DFT results

crystal	case	functional	remark	shortest bond length Ga-As [Å]	longest bond length Ga-As [Å]	bond length Ga-Cl (to the adsorbate) [Å]
bare (110) face of GaAs	surface Ga atom (bonded to 3 As, and to Cl of the adsorbate; 0.3 Å below the adsorbate-free surface's top heavy atom) beside the adsorbed product of the step TiCl4 → TiCl3* + Cl*, surface concentration Γ = 0.74 nm⁻²	r²SCAN+rVV10	the product may have lower forms	2.42	2.59	2.19